First-principles data

Within rMS-RPBEl, Zr3Ti3Ge2Si (P-62m) is found to have a V/N of 18 Å^3/atom. Sr2MnO3 (strontium manganese oxide) (#71) was studied in HSE06 hybrid DFT, where its V/N equals 15 Å^3/atom. Within r2SCAN meta-GGA, Mg3Zn3SnO8 (magnesium zinc tin oxide) (#12) is found to have a V/N of 11 Å^3/atom. Within r2SCAN meta-GGA, SrIrIn2 intermetallic (#63) is found to have a V/N of 24 Å^3/atom.